Computed values

Ba₅InGa₂ (I4/mcm), neutral interstitial argon atom, 32-atom simulation cell | r²SCAN+SOC | density of states within about 0.4 eV of the Fermi level: 0.953 states/eV per atom
Mg3TiRh4 (P4/mmm) | MVS | density of states within about 0.4 eV of the Fermi level: 0.380 states/eV per atom